Fluorine at an interstitial site in wurtzite GaN (total spin moment of 1 μB in the 0 charge state and 0 μB in the -1 charge state) was studied in HSE06 + one-dimensional multiphonon theory (remark: one charge is never the lowest (negative U); such values missed their lab check badly, and real capture can be far faster), where its direct multiphonon electron capture cross-section at 300 K, charge state 0 equals 7.8e-19 cm², its direct multiphonon electron capture cross-section at 150 K, charge state 0 equals 3.1e-19 cm², its direct multiphonon electron capture cross-section at 450 K, charge state 0 equals 1.5e-18 cm², its C_n (300 K, direct multiphonon capture, defect charge q = 0 before capture) equals 2e-11 cm³/s and its E_a of the electron capture cross section around 300 K, defect initially in charge state 0 equals 0.04 eV.